Calculations on the (110) ordered Zr0.5Ti0.5Fe surface (P4/mmm) (8.5 Å thin film) with r2SCAN yield an average DOS within approximately ±0.2 eV of the Fermi level of 0.856 states/eV per atom.

Calculations on the (0001) surface of VPt3 (P63/mmc) (8.9 Å film) with r2SCAN yield an average DOS within approximately ±0.2 eV of the Fermi level of 0.835 states/eV per atom, a spin polarization ratio near the Fermi energy of 46.35 % and a maximum local spin moment of 1.750 Bohr magnetons.

Calculations on the (11-20) PdAuSnSb surface (P3m1) (4.2 Å thin film) with r2SCAN+SOC yield an average DOS within approximately ±0.2 eV of the Fermi level of 0.479 states/eV per atom.

Calculations on Sc2Pd2Ag (P4/mbm) with r2SCAN (remark: doubtful) yield an average DOS within approximately ±0.2 eV of the Fermi level of 0.837 states/eV per atom.